MS0 run on Ba₂VO₄ (I4/mmm), (001) face, 19.9-Å-thick slab finished: VBM depth below vacuum = 1.36 eV
HSE06 run on TeSe (P2₁2₁2₁), (001) face, 5.6-Å-thick slab (remark: doubtful: this k-mesh is coarse for a metal) finished: VBM depth below vacuum = 4.94 eV
r²SCAN run on Ga₃NPSb (Cm), (010) face, 7.5-Å-thick slab finished: VBM depth below vacuum = 5.30 eV
LDA run on CsYSnCl₆ (P312), (112̄0) face, 14.3-Å-thick slab finished: VBM depth below vacuum = 6.54 eV
HISS run on Hf₂ZrS₂Se₄, two-dimensional (2D) nanosheet finished: VBM depth below vacuum = 6.73 eV
r2SCAN+D3(BJ)-ATM run on RaBe₂P₂ (I4/mmm), (100) face, 11.3-Å-thick slab finished: VBM depth below vacuum = 3.94 eV
r²SCAN run on Ag₃Te (Pm3̄m), (311) face, 7.7-Å-thick slab finished: VBM depth below vacuum = 5.31 eV
r2SCAN+rVV10 run on TiSi2C3 (P3m1), (11-20) surface, 6.3 Å film finished: VBM depth below vacuum = 4.75 eV